DFT results

Compound  System  Method  Maximum atom-resolved spin moment [μB]
vanadium(III) bromide  isolated sheet  GGA-PBEsol  1.903